DFT results

When In5Bi [R32, no. 155] is calculated with DFT-r2SCAN, the formation energy per atom is 0.04 eV/atom.
We ran r2SCAN+U+rVV10 on Fe2Cl3F [C2/m, no. 12] and found that its formation energy per atom is -1.51 eV/atom.
We ran DFT-r2SCAN on a random solid solution of Ba4NbTaO9 [P6_3/m, no. 176] and found that its formation energy per atom is -3.19 eV/atom.
We ran DFT-r2SCAN on a random solid solution of Cu2Hg0.25Mn0.75GeS4 [Pmn2_1, no. 31] and found that its formation energy per atom is -0.54 eV/atom.